DFT results

monoclinic KAgZn$_{3}$SO$_{3}$ [Cm] | HSE (remark: doubtful: the cell and its end members may not have kept one structure) | energy relative to the composition-weighted average of KAgZn$_{3}$O$_{4}$ and KAgZn$_{3}$S$_{4}$ in their Cm forms 38.67 meV atom⁻¹